DFT results

A sheet of NiBr2 (two layers, turned 180°, Br over a deeper Br) was studied in rSCAN, where its ionization potential (IP) equals 6.61 eV.

Within MACE-MPA-0 (machine-learned potential), LaYH2O4 [P-1] (periodic 2/2 multilayer) is found to have an E_form of -2.77 eV per atom.